Task: estimate the PBEsol+DMFT result for Ga2TiO5 (Cmcm).
Answer: calculated energy gap 4.23 eV

Q: What does PBEsol+SOC give for Cr incorporated on the vanadium sublattice in orthorhombic TaVO5 (No. 62) (sublattice concentration 1/4)?
A: The net spin magnetisation per cell is 0.999 μ_B, the largest local magnetic moment (spin contribution) is 0.748 μ_B and the maximum magnitude of the site-projected orbital moment is 0.049 μ_B.

Task: estimate the DFT-PBEsol result for tetragonal TiWN (No. 109).
Answer: formation energy per atom -0.89 eV/atom

Q: What does HISS give for P incorporated on the C sublattice in hexagonal Ti4SiC2S (No. 187) (sublattice concentration 1/8)?
A: The mean density of states in a window of roughly ±0.4 eV centred on EF is 0.285 states/eV per atom.

Task: estimate the PBEsol+D3 result for a neutral Bi vacancy in KCu2BiCl6 (R-3) (40-atom cell).
Answer: net spin magnetisation per cell 3 μ_B and largest local magnetic moment (spin contribution) 0.313 μ_B

Task: estimate the DFT-r2SCAN result for Nb substituting for W in WN2 (Fd-3m) (1 in 8).
Answer: calculated widest DOS gap near the Fermi level EF 1.095 eV and calculated occupied-unoccupied gap 0.000 eV

Q: What does mBEEF give for Cd incorporated on the Si sublattice in cubic SiC2N4 (No. 224) (sublattice concentration 1/4)?
A: The calculated widest DOS gap near the Fermi level EF is 3.968 eV and the calculated occupied-unoccupied gap is 0.240 eV.

Task: estimate the DFT-r2SCAN result for Ni incorporated on the Cu sublattice (site 2 of 3) in η2-AlCu (sublattice concentration 1/15).
Answer: substitution energy -0.87 eV

Q: What does DFT (LDA) give for the (100) surface of Sc2S3 (Fddd) (3.7 Å film) (remark: doubtful: it includes the strain energy of another functional's geometry)?
A: The surface energy γ is 0.97 J/m^2.

Q: What does r2SCAN+rVV10 give for tetragonal MnNi2Zn (No. 123)?
A: The mean density of states in a window of roughly ±0.4 eV centred on EF is 0.317 states/eV per atom, the spin polarisation in the vicinity of the Fermi level is -5.72 % and the largest local magnetic moment (spin contribution) is 3.771 μ_B.

Task: estimate the DFT-HSE06 result for Sc substituting for Nb (3-fold site) in Nb3GaC2 (P63/mmc) (1 in 24).
Answer: substitution energy -0.18 eV

Q: What does DFT-HSE06 give for the (10-10) face of trigonal TiMn2O6 (No. 162) (8.3 Å thick film) (remark: not the ground state)?
A: The largest local magnetic moment (spin contribution) is 2.641 μ_B.

Task: estimate the mBEEF result for monoclinic Zr3NbFe4P4 (No. 6).
Answer: volume 13.3 Å³ per atom

Q: What does rev-vdW-DF2 give for a two-dimensional crystal of rhombohedral NbBSe (No. 166) (2-layer slab) (remark: doubtful)?
A: The work function φ is 5.19 eV.

Q: What does DFT-HSE06 give for the (010) face of monoclinic Ba2ThCu2S5 (No. 12) (6.1 Å thick film)?
A: The VBM depth below vacuum is 4.25 eV.

Q: What does DFT-r2SCAN give for orthorhombic Ti3Ni4Ge2Sn2 (No. 71)?
A: The theoretical density is 7.531 g/cm^3, the mean NN distance is 2.438 Å, the cell parameter a is 3.923 Å, the b-axis lattice constant is 6.506 Å, the lattice constant c is 13.15 Å and the mean nearest-neighbour (NN) distance of tin for a coordination number of 6 is 2.474 Å.

Q: What does DFT-r2SCAN give for orthorhombic Pd5SnAs2 (No. 71)?
A: The formation energy per atom is -0.38 eV/atom.

Q: What does rev-vdW-DF2 give for As incorporated on the P sublattice (next to 6 Ru and 3 Ti) in trigonal TiRuP (No. 157) (sublattice concentration 1/9)?
A: The mean density of states in a window of roughly ±0.4 eV centred on EF is 0.674 states/eV per atom.

Task: estimate the DFT-r2SCAN result for the (110) face of cubic YAuAgIn (No. 216) (4.9 Å thick film).
Answer: mean NN distance 2.890 Å, film thickness measured between the outermost atomic centers 3.245 Å and closest atom–atom distance 2.832 Å

Q: What does DFT-r2SCAN give for tetragonal Cu2Ge (No. 129)?
A: The volume is 13.6 Å³ per atom.

Task: estimate the MS1 result for N incorporated on the S sublattice (site 3 of 3) in triclinic TeS (No. 1) (sublattice concentration 1/12).
Answer: largest local magnetic moment (spin contribution) 0.219 μ_B

Task: estimate the DFT-r2SCAN result for the (001) face of monoclinic K2SbBr5 (No. 5) (15.7 Å thick film).
Answer: conduction band minimum below the vacuum level 3.85 eV

Task: estimate the DFT-PBEsol result for orthorhombic Ta4Co7IrAl4 (No. 71) (near pair).
Answer: mean density of states in a window of roughly ±0.4 eV centred on EF 0.632 states/eV per atom, spin polarisation in the vicinity of the Fermi level -14.75 %, net spin magnetisation per cell 13.63 μ_B and largest local magnetic moment (spin contribution) 1.090 μ_B

Task: estimate the rVV10 result for Br incorporated on the S sublattice in 1T-vanadium disulfide (No. 164) (sublattice concentration 1/18).
Answer: cell parameter a 3.268 Å, lattice constant c 5.856 Å, mean dopant-site bond length (CN = 3) 2.672 Å and volume change per atom 2.236 %

Q: What does SevenNet-0 (machine-learned potential) give for a neutral vacancy on the Te sublattice in rhombohedral KAcSeTe (No. 160) (28-site supercell, all Δμ = 0 relative to the elemental phases)?
A: The defect formation energy is 2.36 eV.

Task: estimate the DFT-r2SCAN result for a neutral Te-on-Cd antisite defect (next to 1 Se and 3 Te) in trigonal ordered Mg0.25Cd0.75Se0.25Te0.75 (No. 156) (32-site supercell, all Δμ = 0 relative to the elemental phases).
Answer: defect formation energy 2.66 eV

Q: What does PET-MAD-S 1.6 (machine-learned potential) give for a neutral In vacancy (4-fold site) in ScIn2S4 (Imma) (28-atom cell, from the pure elements)?
A: The defect formation energy is -0.97 eV.

Q: What does DFT-r2SCAN give for Zn incorporated on the Cu sublattice (next to 8 Al, 5 Cu and 1 Ni) in tetragonal CoNi2Cu2Al5 (No. 99) (sublattice concentration 1/8)?
A: The substitution energy is 0.95 eV.

Q: What does DFT-r2SCAN give for a neutral Zr-on-Rh antisite defect in tetragonal Zr4RuRh (No. 123) (24-site supercell, all Δμ = 0 relative to the elemental phases)?
A: The defect formation energy is 2.76 eV.

Task: estimate the DFT-HSE06 result for the (11-20) face of rhombohedral SrNiAl2 (No. 160) (8.4 Å thick film) (remark: doubtful: it includes the strain energy of another functional's geometry).
Answer: surface energy γ 1.01 J/m^2

Q: What does r2SCAN+SOC give for the (110) face of cubic MgLa2Al (No. 225) (13.5 Å thick film)?
A: The surface energy γ is 0.90 J/m^2.

Task: estimate the DFT-r2SCAN result for the (010) face of monoclinic ScCoTiSi2 (No. 12) (3.9 Å thick film).
Answer: surface energy γ 2.21 J/m^2